formula, theory, Ta-Cl distance (reacting bond in the first reactant) [Å], Ta-Cl Mayer bond order (reacting bond in the first reactant), Hirshfeld charge on the Ta in the first reactant [e], Al-H distance (reacting bond in the second reactant) [Å], Al-H Mayer bond order (reacting bond in the second reactant), Hirshfeld charge on the Al in the second reactant [e]
exchange reaction TaHCl₄(g) + AlH₃(g) → TaH₂Cl₃(g) + AlH₂Cl(g), ωB97X-D3(BJ), 2.27, 1.20, 0.58, 1.59, 0.95, 0.49